chalcopyrite CuAlTe₂(110) with a cubic KCl(100) overlayer was studied in r2SCAN+rVV10, where its work of separation equals 0.261 J/m², its shortest distance across equals 2.27 Å and its interface dipole equals -1.73 eV. cubic SrO(100) with a B1 MgO(100) overlayer was studied in r2SCAN+rVV10, where its work of separation equals 0.510 J/m², its shortest distance across equals 2.20 Å and its interface dipole equals 0.823 eV. Within r2SCAN+rVV10, tetragonal LaOBr(001) with a 3C-Ag(100) overlayer (remark: this method failed a lab check: work of separation) is found to have a work of separation of 0.387 J/m². tetragonal SnO₂(110) with a monoclinic TaS₃(102̄) overlayer, fit 2 was studied in r2SCAN+rVV10 (remark: this method failed a lab check: work of separation), where its work of separation equals 0.612 J/m². Within r2SCAN+rVV10, R-3c TeO3(10-11) on I4/mmm Ca4Sb2O(001) is found to have a work of separation of 3.01 J/m², a shortest distance across of 2.01 Å and an interface dipole of 3.85 eV. Within r2SCAN+rVV10, TiSi₂(001) [Fddd] with a cubic Ir(111) overlayer is found to have a work of separation of 5.70 J/m², a shortest distance across of 2.43 Å and a contact potential of 1.97 eV. Within r2SCAN+rVV10, tetragonal Ni₃P(110) with a cubic BaNbO₃(100) overlayer is found to have a work of separation of 1.89 J/m², a shortest distance across of 1.98 Å and a contact potential of -2.56 eV. Within r2SCAN+rVV10, Fm-3m Ag(100) on I4/mmm TiH2(101) is found to have a work of separation of 1.62 J/m², a shortest distance across of 1.95 Å and a contact potential of 0.142 eV. SiC(110) [F4̄3m] with a hexagonal Ti(101̄0) overlayer was studied in r2SCAN+rVV10 (remark: this method failed a lab check: work of separation), where its work of separation equals 4.40 J/m². monoclinic PbTi₃O₇(001) with a 4H-CdBr₂(0001) [4H polytype] overlayer was studied in r2SCAN+rVV10, where its work of separation equals 0.340 J/m², its shortest distance across equals 3.04 Å and its interface dipole equals -0.574 eV. Within r2SCAN+rVV10, cubic CuI(100) with a monoclinic Li₃TaO₄(001) overlayer is found to have a work of separation of 0.541 J/m², a shortest distance across of 1.91 Å and an interface dipole of -1.03 eV. Within r2SCAN+rVV10, tetragonal BaO₂(001) with a B1 KF(100) overlayer, fit 2 is found to have a work of separation of 0.292 J/m², a shortest distance across of 2.65 Å and an interface dipole of -0.795 eV. Within r2SCAN+rVV10, I41/amd ScPO4(110) on P42/mnm TiO2(100), fit 2 is found to have a work of separation of 1.58 J/m², a shortest distance across of 2.02 Å and an interface dipole of 0.0645 eV. Cmce Ga(001) on Fm-3m MgO(100), fit 2 was studied in r2SCAN+rVV10 (remark: this method failed a lab check: work of separation), where its work of separation equals 0.582 J/m². Fm-3m CaF2(111) on Pbam Ca2SnO4(010) was studied in r2SCAN+rVV10, where its work of separation equals 0.990 J/m², its shortest distance across equals 2.27 Å and its interface dipole equals 0.978 eV. Fm-3m Li2S(110) on I-42d AgInS2(110) was studied in r2SCAN+rVV10, where its work of separation equals 1.12 J/m², its shortest distance across equals 2.38 Å and its interface dipole equals -1.13 eV. cubic HfN(100) with a hexagonal La(0001) overlayer was studied in r2SCAN+rVV10, where its work of separation equals 1.89 J/m², its shortest distance across equals 2.77 Å and its contact potential equals 1.21 eV. orthorhombic CaSnO₃(001) with a hexagonal YGa₂(101̄1) overlayer was studied in r2SCAN+rVV10 (remark: this method failed a lab check: work of separation), where its work of separation equals 2.07 J/m². Fm-3m NaCl(110) on F-43m SiGe(110) was studied in r2SCAN+rVV10, where its work of separation equals 0.678 J/m², its shortest distance across equals 2.46 Å and its interface dipole equals -1.92 eV. Within r2SCAN+rVV10, defect chalcopyrite ZnAl₂Te₄(001) with a cubic NaCl(100) overlayer, fit 3 is found to have a work of separation of 0.314 J/m², a shortest distance across of 2.24 Å and an interface dipole of -2.29 eV. tetragonal BiOCl(001) with a PuBr3-type DyCl₃(001) overlayer was studied in r2SCAN+rVV10, where its work of separation equals 0.153 J/m², its shortest distance across equals 3.39 Å and its interface dipole equals -0.113 eV. cubic Y₂Ti₂O₇(100) with a cubic NaF(100) overlayer was studied in r2SCAN+rVV10, where its work of separation equals 0.444 J/m², its shortest distance across equals 2.12 Å and its interface dipole equals -1.47 eV. t-ZrO₂(100) with a hexagonal Ti(0001) overlayer, fit 4 was studied in r2SCAN+rVV10 (remark: this method failed a lab check: work of separation), where its work of separation equals 2.60 J/m². hexagonal ZnO(112̄0) with a hexagonal Zr₃Al₃C₅(0001) overlayer, fit 3 was studied in r2SCAN+rVV10 (remark: this method failed a lab check: work of separation), where its work of separation equals 2.77 J/m². Within r2SCAN+rVV10, orthorhombic AlGaN₂(100) [wurtzite (11-20)] with a tetragonal Ba₃SiO₅(110) overlayer is found to have a work of separation of 2.00 J/m², a shortest distance across of 1.80 Å and an interface dipole of -2.90 eV. Within r2SCAN+rVV10, cubic BaS(100) with a bixbyite Lu₂O₃(100) overlayer is found to have a work of separation of 1.38 J/m², a shortest distance across of 2.45 Å and an interface dipole of -0.613 eV. cubic ZnSe(110) with a hexagonal Zr₅Ge₃(101̄0) overlayer was studied in r2SCAN+rVV10 (remark: this method failed a lab check: work of separation), where its work of separation equals 2.11 J/m². tetragonal SrS₂(112) with a cubic NaCl(100) overlayer, fit 3 was studied in r2SCAN+rVV10, where its work of separation equals 0.398 J/m², its shortest distance across equals 2.86 Å and its interface dipole equals -0.430 eV. Fm-3m BaF2(111) on R-3m GeSb2Te4(0001) was studied in r2SCAN+rVV10, where its work of separation equals 0.297 J/m², its shortest distance across equals 3.49 Å and its interface dipole equals 0.0751 eV. Within r2SCAN+rVV10, orthorhombic Bi₂TeO₆(111) with a tetragonal Bi₂O₂Se(103) overlayer is found to have a work of separation of 0.894 J/m², a shortest distance across of 2.21 Å and an interface dipole of 0.0517 eV. cubic GaN(100) with a TiO₂(100) [P4₂/mnm] overlayer was studied in r2SCAN+rVV10, where its work of separation equals 3.31 J/m², its shortest distance across equals 1.80 Å and its interface dipole equals -1.18 eV. Within r2SCAN+rVV10, cubic CrN(100) with a cubic ZnFe₂O₄(100) overlayer is found to have a work of separation of 2.29 J/m², a shortest distance across of 1.87 Å and an interface dipole of 1.89 eV.